First-principles data

[PBE] InBNSb [R3m], (11-20) surface plane, film thickness 9.0 Å (remark: doubtful: it includes the strain energy of another functional's geometry): surface energy = 0.38 J/m²
[MACE-MPA-0 (machine-learned potential)] Cd2SSe [Pmn21], (100) surface plane, film thickness 8.4 Å: surface energy = 0.27 J/m²
[LDA] Ni2MnFe [P4/mmm], (110) surface plane, film thickness 5.6 Å (remark: doubtful: it includes the strain energy of another functional's geometry): surface energy = 2.83 J/m²
[PBEsol] SrIn2 [P63/mmc], (10-11) surface plane, film thickness 7.6 Å: surface energy = 0.87 J/m²